lithium indium diselenide (LiInSe2) in I41/amd, #141, antimony replacing selenium (Sb_Se), 1 in 16; r²SCAN; energy of substitution: 2.38 eV
CoPtSe4, neutral vacant cobalt site (Va_Co) in a sheet, 36-atom cell, from the pure elements; HSE (remark: doubtful: it includes the strain energy of another functional's geometry); formation energy: 2.03 eV
Ti2ZnAl3, film, in (100) orientation,, about 8 Å thick (on the ordered crystal's own axes); HSE; calculated E_g: 0.00 eV
Cu2GeS3 in Imm2, Se substituting for Ge, 1 in 5; r²SCAN; lattice parameter a: 3.793 Å; lattice constant b: 11.05 Å; unit-cell parameter c: 5.336 Å; average bond length at the dopant site (4 nearest neighbors): 2.548 Å; volume change per atom: 1.848 %
BiAs3 in R-3m, (0001) surface, 11.0 Å film; WC (remark: doubtful: it includes the strain energy of another functional's geometry); E_surf: 0.23 J/m2
Ti5RuAlC3 in R3m, #160, silicon replacing carbon (Si_C) (site 3 of 3), 1 in 12; r2SCAN+rVV10; DOS within ~0.4 eV of E_F: 0.453 states/eV per atom
LaNiGa in P63/mmc, #194; GGA-PBEsol; lowest ω_opt(Γ) (< 0 if imaginary): 69.13 cm⁻¹
Y4Sc4CdIn23 in I4/mmm, #139; r2SCAN+SOC; DOS within ~0.4 eV of E_F: 0.405 states/eV per atom
NiSn2 in Fm-3m, neutral Sn vacancy, 24-atom cell; WC (remark: doubtful); DOS within ~0.4 eV of E_F: 0.453 states/eV per atom
ZrRhAs in P31m, #157, neutral arsenic antisite on the rhodium site (As_Rh), 27-atom cell; r2SCAN+rVV10 (remark: doubtful: the average over energy may be far from the value at the Fermi level itself, and can even change the other way); DOS within ~0.4 eV of E_F: 0.479 states/eV per atom
CaAg2Sn2 in Fmmm, #69; GGA-PBEsol; atomic volume: 23.8 A^3/atom
ordered K0.5Na0.5CaBr3 in R3, #146; GGA-PBEsol; directional harmonic mean hole mass ⟨1/m_h*⟩⁻¹: 1.002 m₀; isotropic shear modulus μ (Hill approximation): 8.06 GPa; polycrystalline Young's modulus (Hill): 21.56 GPa; single-crystal elastic constant C11: 33.14 GPa; single-crystal elastic constant C12: 18.47 GPa; single-crystal elastic constant C13: 17.31 GPa
InSbTe3 in P2/m, #10; LDA; DOS within ~0.2 eV of E_F: 0.349 states/eV per atom
Hf2TiV2Se10 in P-3m1, #164, neutral vanadium antisite on the hafnium site, 45-atom cell; rVV10; mean radial shift ⟨Δr⟩ of the defect's first neighbours (negative if inward): -0.094 Å; maximum host-atom displacement Δr_max: 0.102 Å
Na2CdGeSe4 in I-4, #82, neutral sodium antisite on the cadmium site (Na_Cd), 32-atom cell; GGA-PBEsol; total spin moment per cell: 0.956 μB; largest local magnetic moment (spin contribution): 0.059 μB
CsB2TaO6 in Pmn21, #31, rhenium replacing tantalum (Re_Ta), 1 in 4; HSE; total spin moment per cell: 2 μB; largest local magnetic moment (spin contribution): 1.046 μB
La3Al4Ge2 (010) in C2/m, #12, 6.5 Å film; r²SCAN; DOS within ~0.2 eV of E_F: 0.628 states/eV per atom
Sc2Se in I4/mmm, #139; rMS-RPBEl; calculated E_g: 0.00 eV
Co2Ni3Cu (0001) in P-3m1, #164, 12.1 Å film; r2SCAN+rVV10 (remark: doubtful: it includes the strain energy of another functional's geometry); E_surf: 2.24 J/m2
Sr3Ca3Sn2Si in P-62c, #190; GGA-PBEsol; calculated E_g: 0.00 eV
Y2ScZr3N6 in C2/m, #12; GGA-PBEsol; bulk modulus B_0: 224 GPa
Ti2TaCo3 (101) in P4/mmm, #123, 11.0 Å film; r²SCAN; E_surf: 1.98 J/m2
Al7P2AsSb4 in R3m, #160, silicon replacing antimony (Si_Sb) (site 1 of 4), 1 in 16; GGA-PBEsol (remark: doubtful); total spin moment per cell: 0.445 μB; largest local magnetic moment (spin contribution): 0.033 μB
Cs2AsTe3 in P21/c, neutral Cs interstitial, 24-atom cell, from the pure elements; r2SCAN+D3(BJ); formation energy: -0.31 eV
Sr3Al2SnGe in Imm2, #44, neutral vacant germanium site (Va_Ge), 35-atom cell, from the pure elements; PET-OMat-S (machine-learned potential); formation energy: 2.34 eV
NbVSb4 in Cm, #8; r²SCAN; DOS within ~0.4 eV of E_F: 0.306 states/eV per atom
Mo2VO6 in P42/mnm, neutral Mo vacancy, 36-atom cell; GAM; DOS within ~0.4 eV of E_F: 0.396 states/eV per atom; electron spin polarization in an energy window around E_F: 32.31 %; total spin moment per cell: 4.849 μB; largest local magnetic moment (spin contribution): 1.503 μB
Ti5C4O in Immm, #71; GGA-PBEsol; bulk modulus B_0: 259 GPa
MnRu7Si4 in Cm, #8, middle pair; HSE (remark: doubtful: it includes the strain energy of another functional's geometry); defect–defect interaction energy (negative if attractive): -0.140 eV
Mg8Au3Sn2 (110) in Cmmm, #65, 7.6 Å film; r²SCAN; E_surf: 0.66 J/m2
MoOBr4 in I4, Cl substituting for O, 1 in 5; rVV10; total spin moment per cell: 0.975 μB; largest local magnetic moment (spin contribution): 0.258 μB
V3Mo2Pd (101) in P4/mmm, #123, 8.7 Å film; r²SCAN; magnetic moment per atom: 0.29 μ_B/atom